Simulation summary

rutile GeO2, substitutional As impurity at the Ge site neighboring a substitutional F impurity at the O site, charge +1, spin 1/2, about Cs symmetry, nucleus: O with 1 As at 1.78 Å and 2 Ge at 1.93 to 1.95 Å, 1.78 Å from the atom with the most spin
functional: HSE06
remark: this charge is never the stable one
principal ¹⁷O hyperfine value (smallest in size): -16.8 MHz
principal ¹⁷O hyperfine value (middle in size): -17.3 MHz
principal ¹⁷O hyperfine value (largest in size): -33.6 MHz
core-polarization part of the isotropic ¹⁷O hyperfine coupling: 3.59 MHz

Nb (space group #229), substitutional Bi on the Nb site at the 1/2⟨111⟩ screw dislocation, b = 1/2⟨111⟩, line direction ⟨111⟩, defect spacing of 8.5 Å along the line
functional: PBEsol
distance from Bi to its nearest atom (in the bulk): 2.89 Å
Löwdin charge of Bi (in the bulk): -0.06 e

reaction AlH3(N(CH3)3)* → AlH2(N(CH3)3)* + H* on Ir(111) precovered with 2.5 Me-amd per nm², 1.61 nm² cell, Me-amd: N,N'-dimethylacetamidinate
functional: rev-vdW-DF2
Al-H distance in the transition state (breaking bond): 2.59 Å
magnitude of the transition state's imaginary frequency (rigid slab): 333 cm-1
net Bader charge on the adsorbate in the transition state: 1.32 e
zero-point correction to the forward barrier: -0.07 eV

2H-AlN, substitutional Ti impurity at the Al site neighboring a substitutional Zr impurity at the Al site, charge 0, spin 1, about Cs symmetry, nucleus: Al with 4 N at 1.88 to 1.92 Å, 3.0 Å from the atom with the most spin
functional: DD-PBE0 on HSE06 geometries
remark: the ground state is unsure
quadrupole coupling eQVzz/h of ²⁷Al: 4.12 MHz
net spin on the atom (in its Voronoi cell): 0.010 electrons

second TS in the H3O⁺-mediated acidic hydrolysis of the Si-O linkage of Si(OH)2F-OSi(OH)3, a SiO2 cluster, in water, no further explicit waters, etchant at 1 mol/L, associative path; at this point: Si-O breaks and H transfer
functional: ωB97M-V/SMD//B3LYP-D4
Si-O Wiberg bond order (bond to the leaving group): 0.19
intrinsic atomic orbital charge on the central Si: 2.01 e
intrinsic atomic orbital charge on the leaving O: -0.86 e

a free-standing (101) film of 6 cation layers cut from tetragonal (P42/nmc) Hf0.5Zr0.5O2, indexed on a 3.6 × 3.6 × 5.2 Å cell, Hf and Zr in alternate planes, bare, doped with 2 Sm for Hf and 1 O vacancy per 45 Å² cell, dopants in the second cation layer
functional: r²SCAN on r²SCAN+rVV10 geometries
remark: not checked against measurements
solution energy (taking up bixbyite Sm2O3 and giving off monoclinic HfO2): -0.711 eV per Sm
change on doping in the vacuum-level step (face near the dopants minus far face): -1.24 eV

solid Fe(C13H9)(C5H5) (C13H9 has SMILES c1ccc2c(c1)cc1cccc[c-]12), molecular crystal, space group Cmc21, 2 formula units per primitive cell
functional: PBE0-D4//rev-vdW-DF2
remark: the same calculation in rev-vdW-DF2 missed its lab check on differences between like compounds; melting and decomposition are ignored; this method overstates metal-organics' vapor pressures, on average over tenfold; a very soft mode may overstate the entropy and pressure
log10 of the vapor pressure in Pa (25 °C): -1.1
log10 of the vapor pressure in Pa (75 °C): 1.4
log10 of the vapor pressure in Pa (125 °C): 3.2
log10 of the vapor pressure in Pa (175 °C): 4.6
sublimation temperature at a vapor pressure of 1 Torr: 367 K

hydroxylated α-cristobalite SiO2(101) (single silanols, 4.9 OH/nm²), band of the rock of CH3 bonded to Si (mixed with the antisymmetric Si-C stretch of CH3 bonded to Si; the 3rd highest in wavenumber of 3 such; one mode per cell) at the reacting site after the step O-H* + SiMe3(OMe) → O-SiMe2(OMe)* + CH4, computational cell 1.6 nm² in area
functional: rev-vdW-DF2
remark: not checked against measurements; the product may have lower forms; less sure, as it couples to atoms that were held
infrared intensity (per cell, field normal to the surface): 0.4 km/mol

HfZrO4 (hafnium zirconium oxide) (space group #7), substitutional Sr impurity at the Hf site neighboring a substitutional Ta impurity at the Hf site, polar orthorhombic phase, Hf and Zr in alternate (001) planes, charge -2, spin 1/2, about C1 symmetry, nucleus: Sr with 8 O at 2.26 to 3.08 Å, part of the defect, 3.52 Å from the atom with the most spin
functional: DD-PBE0 on HSE06 geometries
remark: the sign means little, as η is near 1
quadrupole coupling eQVzz/h of ⁸⁷Sr: -45.6 MHz

oxygen interstitial (O_i) in a-In-Ga-Zn-O with In:Ga:Zn = 2:1:2, at a site where it rests at charge 0 as a peroxide ion, with O bonded to Zn at 1.99 Å, Zn at 2.05 Å, and O bonded to Ga at 2.10 Å, In at 2.24 Å, Zn at 2.25 Å
functional: HISS
remark: a learned potential made the glass; not checked against measurements, and a related check on crystals missed; a single hole may be bound too weakly; one site in one model
transition level below conduction band (-1/-2): 2.24 eV
transition level above valence band (-1/-2): 0.90 eV

aqueous cleavage of the Si-O bond of Si(OPO(OH)2)(OSiH3)2-OSiH3 (a cluster model of SiO2) by HF2⁻, associative attack at 1 molar etchant, with 3 more water molecules included explicitly
functional: r²SCAN-D4/SMD//B3LYP-D4
remark: this method missed its lab check
Gibbs energy of the first intermediate relative to the separated reactants (adduct, 25 °C): -12.9 kJ/mol

GaAlSb2 (gallium aluminum antimonide) (space group #115), substitutional Ag impurity at the Al site, alloy with an ordered atomic arrangement
functional: r²SCAN+rVV10
Bader charge of the Ag atom (defect charge -1): -0.16 e
Bader charge of the Ag atom (defect charge -2): -0.17 e

clean p(2×2)-reconstructed Si0.5Ge0.5(100) surface with asymmetric dimers, N atom (in FN; bonded to F, and to Si and Ge of the surface) of reacted NF3 (split into FN (on Ge and Si), F (on Si) and F (on Ge)), surface concentration Γ = 0.82 nm⁻²
functional: r²SCAN+rVV10
remark: one random arrangement of the alloy; other products may be lower
bond length N-F: 1.48 Å
bond length N-Si (to the surface): 1.76 Å
bond length N-Ge (to the surface): 1.88 Å
height above the adsorbate-free surface's top heavy atom: 0.4 Å

gaseous ZnH(OMe), name: hydrido(methoxo)zinc
functional: binary-encounter-Bethe (BEB) theory on G0W0 levels//ωB97X-D3(BJ)
remark: not checked against measurements
electron energy at the peak of the ionization cross section: 89 eV

amorphous In-Ga-O with In:Ga = 1:2, O atom (bonded to 1 In and 2 Ga at 1.87 to 2.17 Å), no defects, quench #8
functional: LAK on r²SCAN geometries
remark: such values missed their lab check; a learned potential made the glass
quadrupole coupling C_Q of ¹⁷O: 3.44 MHz

bare 4H-SiC(11-20), surface C atom (bonded to H and 3 Si; level with the adsorbate-free surface's top heavy atom) beside reacted EtSH (split into C2H5S (on Si) and H (on C)), surface concentration Γ = 0.93 nm⁻²
functional: PBEsol ΔSCF on r²SCAN+rVV10 geometries
remark: its lab check passed, but had no case like this; other products may be lower
core-level C 1s binding energy (from the vacuum level of the adsorbate-free surface, calibrated to one measured line): 288.70 eV
core-level C 1s binding-energy shift (relative to the substrate's own line): 0.60 eV

a 6-atom Sb cluster on bare TiC(100), lowest form found, unreacted with the surface
functional: RPBE
remark: the same calculation in r2SCAN+rVV10 missed its lab check; a larger cell may hold a lower, longer shape
binding energy per atom against isolated adatoms (positive if bound): 0.48 eV
energy to detach one atom as an isolated adatom: 0.40 eV
binding energy per atom against free atoms (positive if bound): 2.50 eV
energy to split into adsorbed clusters of 4 and 2 atoms: -0.29 eV
energy to split into adsorbed clusters of 3 and 3 atoms: -0.05 eV

Ge(111) capped by a monolayer of H, one on each topmost Ge, etch step (*Ge)3GeI + I2(g) → (*Ge)2GeI2 + *GeI (I2 breaking the Ge-Ge back bond), periodic surface cell, 1.25 nm² in area
functional: r²SCAN+rVV10
zero-point correction to the adsorption energy before reaction: 0.01 eV

Pt2Al3 (space group P-3m1), N at a vacancy of Pt near Pt on Al's site, replacing one 1a Al atom
functional: PBEsol + defect scattering theory
remark: not checked against measurements
residual resistivity in the dilute limit (averaged over directions): 57.4 μΩ cm per at.%

gaseous PHEt, name: ethylhydridophosphorus
functional: G0W0@ωB97X-D3(BJ)//ωB97X-D3(BJ)
remark: not checked against measurements
binding energy of occupied level 1 (counted from the highest, with levels of like energy grouped): 8.9 eV
binding energy of occupied level 2 (counted from the highest, with levels of like energy grouped): 10.1 eV
binding energy of occupied level 3 (counted from the highest, with levels of like energy grouped): 10.5 eV
binding energy of occupied level 4 (counted from the highest, with levels of like energy grouped): 12.1 eV
binding energy of occupied level 5 (counted from the highest, with levels of like energy grouped): 13.1 eV
binding energy of occupied level 6 (counted from the highest, with levels of like energy grouped): 13.5 eV

reaction Hf(CH3)2Cp2* → Hf(cyclo[CCHCHCHCH])(CH3)2(Cp)* + H* on Hf/N-terminated HfN(100)
functional: harmonic transition-state theory on optB88-vdW//rev-vdW-DF2
remark: the same calculation in rev-vdW-DF2 missed its lab check on barriers; the saddle has no imaginary mode on a rigid slab
log10 of the backward rate constant in s⁻¹ (300 °C, per site at unit coverages): -9.5
log10 of the reaction probability per collision from the gas (300 °C): -0.3

a-Nb2O5, reaction Nb-O + H2 → Nb-H + H-O of one molecule with one Nb-O bond, attack on the Nb of an NbO6 unit at one 3.99 Å bond chosen for a low saddle point, leaving O shared by 2 Nb at 55° and 167° to that bond
functional: transition-state theory on r²SCAN+rVV10
remark: not checked against measurements; a learned potential made the glass; other bonds change too; the search is unsure in glasses with a metal; reducing the cations instead may be far more favourable; the attacked bond doesn't fully break; no tunnelling or back reaction
log10 of the rate constant in s⁻¹ (once the molecule is beside the bond, 400 °C): 7.9
log10 of the rate constant in s⁻¹ (once the molecule is beside the bond, 900 °C): 9.8

gas-phase fragmentation of precursor ion [GeCl2(CO)]⁻ (a loose complex) to product ion [GeCl(CO)]⁻ by neutral loss of Cl
functional: ωB97M-V//ωB97X-D3(BJ)
remark: not checked against measurements
dissociation energy at 0 K: 3.80 eV

reactant complex of the gas-phase abstraction Rh(EtCp)(CO)2 + OH → Rh(cyclo[C(CH2CH2)CHCHCHCH])(CO)2 + H2O, doublet spin state
functional: PBE0-D3(BJ)//ωB97X-D3(BJ)
remark: not checked against measurements
enthalpy at 298 K relative to the separated reactants: -65.3 kJ/mol

amorphous In-Zn-O with In:Zn = 1:5, Zn atom (with a share of the trapped electrons; neighbours O at 1.97, 2.03 and 2.10 Å; nearest metal Zn at 2.56 Å; 1.56 Å from the defect) at an O vacancy (charge 0; the missing O was bonded to 4 Zn; nearest metals Zn at 1.6 Å, Zn at 1.7 Å, Zn at 1.8 Å, Zn at 2.5 Å and In at 3.0 Å)
functional: LAK ΔSCF on r²SCAN geometries
remark: not checked against measurements; a learned potential made the glass; it may ionize in a larger cell
core-level Zn 2p binding-energy shift (relative to its element's mean in the defect-free film): 0.00 eV

Si (space group #227), Zn_Si at the 90° Shockley partial, Burgers vector 1/6⟨112⟩, line along ⟨110⟩, glide plane (111), core structure: glide set, with the double-period reconstruction, one defect per 15.4 Å of line
functional: r2SCAN
remark: this method missed its lab check
binding energy to the dislocation (positive if they attract, Fermi level 0.07 eV above the valence band): 1.02 eV
binding energy to the dislocation (positive if they attract, Fermi level 0.59 eV above the valence band): 0.63 eV

rutile SnO2 (space group P42/mnm), Al on Sn's site, net spin 1 μB at charge 0 and 0 μB at charge -1
functional: HSE06 + one-dimensional multiphonon theory
remark: the carrier changes its orbital on the way; from an extrapolated curve; near or past the s-wave limit, so it only shows fast capture; such values missed their lab check badly, and real capture can be far faster
direct multiphonon capture cross-section at 300 K (hole capture at charge -1): 1.4e-12 cm²
direct multiphonon capture cross-section at 150 K (hole capture at charge -1): 2.7e-12 cm²
direct multiphonon capture cross-section at 450 K (hole capture at charge -1): 9e-13 cm²
direct multiphonon capture coefficient at 300 K (hole capture at charge -1): 1.3e-05 cm³/s
activation energy of the capture cross-section near 300 K (hole capture at charge -1): -0.03 eV

gaseous Ta(SiCl3)Cl4, name: tetrachloro(trichlorosilyl)tantalum
functional: binary-encounter-Bethe (BEB) theory on G0W0 levels//ωB97X-D3(BJ)
remark: not checked against measurements
electron-impact ionization rate coefficient (Maxwellian electrons, kT = 2 eV): 5.7e-16 m³/s
electron-impact ionization rate coefficient (Maxwellian electrons, kT = 3 eV): 5.6e-15 m³/s
electron-impact ionization rate coefficient (Maxwellian electrons, kT = 5 eV): 4e-14 m³/s
electron-impact ionization rate coefficient (Maxwellian electrons, kT = 10 eV): 2.2e-13 m³/s

Lu2Ni2In (space group Cmmm), (101) top surface, current in that plane and perpendicular to [10-1], single crystal with fully diffuse surfaces, with the a axis shorter than b
functional: r²SCAN + a Boltzmann size-effect model
remark: not checked against measurements; its bulk resistivity comes from a calculation that missed its lab check
thin-film resistivity at 295 K (5 nm thick): 58.7 μΩ cm
thin-film resistivity at 295 K (10 nm thick): 47.0 μΩ cm
thin-film resistivity at 295 K (20 nm thick): 40.6 μΩ cm

orthorhombic Hf0.5Zr0.5O2 between W(001) electrodes with 6.0 more O per nm², O atom (bonded to 3 W at 2.08 to 2.29 Å and 1 Zr at 2.22 Å; 1.4 Å from the defect's centre; 0.3 Å outside the electrode's outer plane that the polarization points towards) at a W vacancy (in the electrode's outer plane that the polarization points towards) in a stack
functional: PBEsol ΔSCF on r²SCAN geometries
remark: atoms' shifts narrowly missed their lab check; one small model of the interface; the stack has a lower, rebuilt form; includes a wider rearrangement of the stack; atoms move off their sites; the shift's zero is unsure by a few tenths of an eV
core-level O 1s binding-energy shift (relative to the mean line 3 to 5.5 Å from the metal in the orthorhombic Hf0.5Zr0.5O2 without the defect): -0.18 eV
initial-state part of the O 1s shift (relative to the mean line 3 to 5.5 Å from the metal in the orthorhombic Hf0.5Zr0.5O2 without the defect): 0.78 eV
final-state (screening) part of the O 1s shift (relative to the mean line 3 to 5.5 Å from the metal in the orthorhombic Hf0.5Zr0.5O2 without the defect): -0.96 eV

Hf0.5Zr0.5O2 in the antipolar Pbca structure with a cation-site Ti doping level of 12.5%, epitaxially strained to the (001) plane of the polar phase at 0% biaxial strain, in its own lowest-energy orientation, single Hf14Zr14Ti4O64 SQS
functional: LDA
remark: not checked against measurements
energy relative to the polar Pca21 film: -11.4 meV per formula unit

In vacancy near the interface of pseudomorphic In0.5Ga0.5As on InP(001), in In0.5Ga0.5As, 8.1 Å from interface 1, bonded to 4 As atoms
functional: HISS
remark: one site in one model; the same calculation in HSE06 missed its lab check
transition level above valence band of In0.5Ga0.5As (-2/-3): 0.81 eV